At the GGA-PBE level, SnHfO4 (Cmmm) (+3% biaxial strain in the (001) plane, other dimensions held) shows an ε_s of 22.
At the r²SCAN level, Al3Ga2InN6 (P3m1) shows an ε_s of 9.
In experiments on KBr (B1, Fm-3m), the static permittivity is 4.9 (10^2 to 10^10 Hz). According to LDA, potassium bromide (KBr) (Pm-3m) has an ε_s of 7.
When Hf0.5Zr0.5O2 (alloy, Pca21) is measured, the static permittivity is 36 (10 nm film, 1 kHz, zero bias, oxygen-rich (10 s ozone dose), ferroelectric, small-signal capacitance). According to GGA-PBEsol, HfZrO4 (Cmmm) (at 4 GPa) has an ε_s of 29.
When unstrained SiC (4H, P63mc) is measured, the static permittivity is 9.7 (300 K). According to GGA-PBEsol, 4H-SiC (P63mc) (+0.5% biaxial strain in the (0001) plane) has an ε_s of 11.
At the GGA-PBE level, ZrCe2O6 (Immm) shows an ε_s of 64.
According to GGA-PBEsol, Li4NCl (R-3m) has an ε_s of 9.
According to GGA-PBEsol, CaLiP (P-62m) (remark: doubtful) has an ε_s of 16.
At the PBE+D3(BJ) level, hafnium trisulfide (HfS3) (P21/m) (+3% biaxial strain in the (001) plane) (remark: doubtful) shows an ε_s of 11.
At the GGA-PBE level, CuAu-ordered In0.5Ga0.5P (-1% biaxial strain in the (001) plane) (remark: doubtful) shows an ε_s of 14.
At the GGA-PBEsol level, ordered YSc0.5In0.5N2 (P2/m) (-0.8% biaxial strain in the (001) plane) (remark: doubtful) shows an ε_s of 56.
According to GGA-PBEsol, ordered Sn0.25Ge0.5Si0.25O2 (Cmmm) (-0.5% uniaxial strain along [100]) has an ε_s of 15.